Simulation summary

HSE06 run on Ba3Mg2Cu2As4 [P-3m1], +2% uniaxial strain along [11-20] finished: lattice parameter a = 4.431 angstrom, c lattice constant = 16.80 angstrom, D_calc = 5.099 g/cm³, average nearest-neighbor distance ⟨dNN⟩ = 2.810 angstrom, smallest first-neighbour distance of magnesium = 2.682 angstrom, maximum distance from Mg to its first-shell neighbors = 2.706 angstrom
r²SCAN run on Ca2CuGe2 [#12], +1% uniaxial strain along [100] finished: lattice parameter a = 10.68 angstrom, lattice parameter b = 4.343 angstrom, c lattice constant = 10.56 angstrom, D_calc = 4.487 g/cm³, average nearest-neighbor distance ⟨dNN⟩ = 2.731 angstrom, smallest first-neighbour distance of germanium = 2.502 angstrom
PBEsol run on RbCaVI2Cl4 [#5], spins ferromagnetic finished: lattice parameter a = 7.073 angstrom, lattice parameter b = 11.52 angstrom, c lattice constant = 7.392 angstrom, D_calc = 3.184 g/cm³, average nearest-neighbor distance ⟨dNN⟩ = 2.588 angstrom, angle between the a and c axes of the conventional cell = 97.67 degrees
r²SCAN run on CaYCo [#63], no spin finished: lattice parameter a = 3.932 angstrom, lattice parameter b = 21.74 angstrom, c lattice constant = 3.842 angstrom, D_calc = 3.801 g/cm³, average nearest-neighbor distance ⟨dNN⟩ = 2.846 angstrom
r²SCAN run on Ta3SiC [#63] finished: lattice parameter a = 3.316 angstrom, lattice parameter b = 10.41 angstrom, c lattice constant = 8.202 angstrom, D_calc = 13.67 g/cm³, average nearest-neighbor distance ⟨dNN⟩ = 2.259 angstrom
r²SCAN run on HfZr3Mo2Si4 [#38], -1% biaxial strain in the (001) plane finished: lattice parameter a = 3.748 angstrom, lattice parameter b = 9.384 angstrom, c lattice constant = 9.529 angstrom, D_calc = 7.495 g/cm³, average nearest-neighbor distance ⟨dNN⟩ = 2.543 angstrom, smallest first-neighbour distance of silicon = 2.380 angstrom
r²SCAN run on Zr3GaN [Cmcm], +1% uniaxial strain along [001] finished: lattice parameter a = 3.390 angstrom, lattice parameter b = 11.38 angstrom, c lattice constant = 8.938 angstrom, D_calc = 6.882 g/cm³, average nearest-neighbor distance ⟨dNN⟩ = 2.385 angstrom, smallest first-neighbour distance of gallium = 2.815 angstrom
r²SCAN run on SrIr2O6 [#162], +1.5% uniaxial strain along [0001] finished: lattice parameter a = 5.292 angstrom, c lattice constant = 5.278 angstrom, D_calc = 7.370 g/cm³, average nearest-neighbor distance ⟨dNN⟩ = 2.031 angstrom, smallest first-neighbour distance of oxygen = 1.967 angstrom, maximum distance from O to its first-shell neighbors = 1.967 angstrom
r²SCAN run on Hf3Fe [#63] finished: lattice parameter a = 3.218 angstrom, lattice parameter b = 10.82 angstrom, c lattice constant = 8.753 angstrom, D_calc = 12.89 g/cm³, average nearest-neighbor distance ⟨dNN⟩ = 2.554 angstrom, shortest Fe nearest-neighbor distance = 2.541 angstrom
r²SCAN run on Ba2Ru2O7 [#227] finished: lattice parameter a = 10.68 angstrom, D_calc = 6.428 g/cm³, average nearest-neighbor distance ⟨dNN⟩ = 2.077 angstrom
PBEsol run on Ti4MnSe8 [#166] finished: lattice parameter a = 7.002 angstrom, c lattice constant = 18.75 angstrom, D_calc = 5.494 g/cm³, average nearest-neighbor distance ⟨dNN⟩ = 2.540 angstrom
r2SCAN+D3(BJ) run on InSbSSe2 [#156], +0.5% uniaxial strain along [11-20] finished: lattice parameter a = 3.942 angstrom, c lattice constant = 9.384 angstrom, D_calc = 5.588 g/cm³, average nearest-neighbor distance ⟨dNN⟩ = 2.717 angstrom, smallest first-neighbour distance of antimony = 2.746 angstrom, maximum distance from Sb to its first-shell neighbors = 2.907 angstrom